MgAg6In (P4/mmm) | r²SCAN | formation energy: -0.1 eV/atom